First-principles data

compound & space group & case & method & volume [Å³/atom] \\
\hline
La2SeO & P4/mmm & - & LDA & 22 \\
LaAl & Pm$\bar{3}$m, #221 & - & HISS & 28 \\
LiIrTe2 & P63/mmc & - & MACE-MPA-0+D3(BJ) (machine-learned potential) & 23 \\
Au$_2$CaBa & P4/mmm, #123 & - & LAK & 30 \\
Sn3SSeTe & #8 & - & MACE-MPA-0 (machine-learned potential) & 29 \\
Sn$_5$Ge$_2$Si$_3$ & R3m, #160 & at 2 GPa & PET-MAD-S 1.6 (machine-learned potential) & 27 \\
Tl$_3$Ag$_3$TeSe$_5$ & Cm, #8 & - & PET-MAD-S 1.6 (machine-learned potential) & 24 \\
LuScV2O8 & I-4 & - & PET-OMat-S (machine-learned potential) & 11 \\